Calculated properties

- hexagonal niobium diboride, ε_[0001] = +2%, uniaxial: GGA-PBEsol volume per atom 9.2 Å3/atom
- SnTiSe₄, atomically thin sheet, biaxial strain ε∥ = -1.6%: GGA-PBE work function 5.68 eV
- rhombohedral MoTi₄N₅ (R-3m, rhombohedral), ε_biax = -2% in the (0001) plane: GGA-PBE (remark: doubtful) mean density of states in a window of roughly ±0.2 eV centred on EF 0.398 states/eV per atom, strain energy per atom 12.89 meV atom⁻¹
- orthorhombic Ti₂BaSrO₆ (Pmm2, orthorhombic): MACE-MPA-0+D3(BJ) (machine-learned potential) formation energy from the elements -3.35 eV/atom
- tetragonal Al₂Ga (I4/mmm, tetragonal), at 2.5 GPa: GGA-PBE lowest zone-center optical phonon frequency (negative if imaginary) 79.04 cm-1
- tetragonal NbBiLi₂O₆ (P4/m, tetragonal): DFT-LDA formation energy from the elements -2.01 eV/atom
- rhombohedral Ga₂In₂As₃Sb (R3m, rhombohedral): SevenNet-l3i5 (machine-learned potential) (remark: without LO-TO splitting) highest phonon wavenumber at q = 0 (without LO–TO splitting) 222 cm-1
- rhombohedral FeMnBi₂O₆ (R3, rhombohedral), ε_biax = -1.5% in the (0001) plane: SevenNet-l3i5 (machine-learned potential) volume per atom 12.7 Å3/atom
- Au4InGe (R3): PET-OMAD-S (machine-learned potential) elastic modulus C44 28.24 GPa, isotropic Poisson ratio (VRH) 0.444, polycrystalline longitudinal sound velocity 3.010 km/s, transverse wave speed cT in a polycrystalline solid 0.957 km/s, elastic Debye temperature θD 124.0 K
- orthorhombic TiHfGe₂ (Pmma, orthorhombic), ε_biax = +0.75% in the (001) plane: DFT-LDA volume per atom 16.7 Å3/atom
- cubic TaFeCaSrO₆ (F-43m, cubic): r²SCAN total magnetic moment per atom 0.50 μB/atom
- trigonal Zn₃MgO₄ (P3m1, trigonal), ε_biax = -1.6% in the (0001) plane: PBEsol+D3 me* 0.21 mₑ
- 1T-hafnium disulphide: PBE+D3(BJ) volume per atom 21.5 Å3/atom
- tetragonal ZrHfMg₂O₆ (P4/mmm, tetragonal): MACE-MPA-0 (machine-learned potential) (remark: without LO-TO splitting) highest phonon wavenumber at q = 0 (without LO–TO splitting) 864 cm-1
- cubic perovskite potassium niobium oxide, ε_[111] = -1.2%, uniaxial: PET-MAD-S 1.6 (machine-learned potential) lowest zone-center optical phonon frequency (negative if imaginary) -202.0 cm-1
- zinc blende aluminium arsenide (F-43m, cubic), biaxially strained by +1.5% in the (001) plane, cell otherwise fixed: GGA-PBE mean electronic dielectric constant ε∞ 9.812; vs expt.: unstrained AlAs (zinc-blende, F-43m): electronic permittivity 8.2
- Heusler Co₂VSi: r²SCAN mean density of states in a window of roughly ±0.2 eV centred on EF 0.637 states/eV per atom, ⟨vF⟩ 2.392 10⁵ m/s, near-EF spin polarization 99.56 %, highest spin magnetic moment among all atomic sites 1.177 μ_B
- orthorhombic In₂Sc₂YN₅ (Imm2, orthorhombic), ε_biax = -2% in the (001) plane: optB88-vdW reciprocal of the direction-averaged inverse hole effective mass 0.389 mₑ
- orthorhombic Co₃PtSi₄ (Amm2, orthorhombic): GGA-PBEsol D_calc 8.553 g/cc, nearest-neighbor distance averaged over all atoms 2.334 angstrom, lattice parameter a 3.428 angstrom, b-axis length 5.662 angstrom, c 9.687 angstrom, average distance from the Co site to its first coordination shell 2.505 angstrom
- tetragonal SnPbO₂ (P4mm, tetragonal), ε_[001] = -2%, uniaxial: GLLB-SC reciprocal of the direction-averaged inverse hole effective mass 2.928 mₑ
- rhombohedral CdPbSe₂ (R3m, rhombohedral): HSE06@PBE calculated bandgap 1.55 eV
- Ru3Ni (Immm): GGA-PBEsol mean density of states in a window of roughly ±0.2 eV centred on EF 1.119 states/eV per atom, ⟨vF⟩ 3.434 10⁵ m/s
- tetragonal NbCuKN₂ (P-4m2, tetragonal), ε_biax = -0.8% in the (100) plane: GGA-PBE volume per atom 17.4 Å3/atom
- cubic Nb₃Sn (niobium stannide) (Pm-3m, cubic), ε_biax = -1% in the (111) plane: GGA-PBE (remark: doubtful) ⟨vF⟩ 3.010 10⁵ m/s
- skutterudite cobalt triphosphide, biaxially strained by +1.5% in the (111) plane, cell otherwise fixed: GGA-PBE strain energy per atom 6.619 meV atom⁻¹, ⟨σ∥⟩ (tension positive) 5.033 GPa
- tetragonal PbYPS (P4/mmm, tetragonal), ε_biax = -3% in the (001) plane: r2SCAN+rVV10 (remark: doubtful) mean density of states in a window of roughly ±0.2 eV centred on EF 0.039 states/eV per atom
- GeSiO4 (C2), -3% biaxial strain in the (001) plane: HSE calculated bandgap 6.30 eV
- orthorhombic Zr₃HfO₈ (Pmm2, orthorhombic), ε_biax = +0.8% in the (100) plane: HSE06@PBE calculated smallest valence-to-conduction band gap at the same k-point 6.217 eV
- HfNb2MoN4 (Cm), -0.75% uniaxial strain along [001]: GGA-PBE lattice parameter a 12.30 angstrom, b-axis length 2.995 angstrom, c 5.129 angstrom, D_calc 9.980 g/cc, nearest-neighbor distance averaged over all atoms 2.186 angstrom, shortest center-to-vertex distance in the Mo coordination polyhedron 2.163 angstrom
- rhombohedral InGa₄N₅ (R-3m, rhombohedral), biaxially strained by +1% in the (0001) plane, cell otherwise fixed: GGA-PBEsol reciprocal of the direction-averaged inverse hole effective mass 0.641 mₑ, strain energy per atom 3.398 meV atom⁻¹, ⟨σ∥⟩ (tension positive) 5.299 GPa
- Ga2SeS (P63mc), -0.5% biaxial strain in the (0001) plane: GW (G₀W₀@PBE) calculated smallest valence-to-conduction band gap at the same k-point 2.413 eV
- SnGe (F-43m), +1% uniaxial strain along [111]: GGA-PBE volume per atom 30.2 Å3/atom